Calculated properties

Cs2GeBr6 (Fm-3m, no. 225) was studied in hybrid DFT (HSE06), where its computed minimum vertical gap between the valence and conduction bands equals 1.79 eV.